PbV2O6 (C2/m)
functional: HSE06 hybrid DFT
lowest optical phonon at the zone centre (negative if imaginary): 58.68 cm⁻¹